Simulation summary

rev-vdW-DF2 gives the band of the antisymmetric C-H stretch of CH3 bonded to C (6 modes per cell) at the reacting site after the step O-HfCl3* + tBuOH → O-HfCl2(OtBu)* + HCl (earlier: HfCl4 binds at O-H and loses Cl as HCl) on SiO2(101) (α-cristobalite, 4.9 single silanols/nm²) (computational cell 1.6 nm² in area) (remark: the product may have lower forms) a d_avg of the bonds involved in the stretching mode of 1.102 angstrom.